Calculations on the etch step (*O)(*Si)(*SiF)SiF + HF(g) → (*O)(*Si)SiF2 + *SiHF (HF breaking the Si-Si dimer bond; O inserted in one of its back bonds) on F/Si(100)-(2×1) with F-Si-Si-F dimers (1.18 nm² supercell) with r2SCAN+rVV10 yield a change in outward dipole moment per cell from the initial surface to the transition state of 0.11 e Å, a Hirshfeld (stockholder) charge of the reacting fluorine atom in the activated complex of -0.07 e, a Hirshfeld (stockholder) charge of the reacting hydrogen atom in the activated complex of 0.10 e and a shift in the cell's outward dipole moment in the adsorbed-product state, referenced to the surface before the step of 0.09 e Å.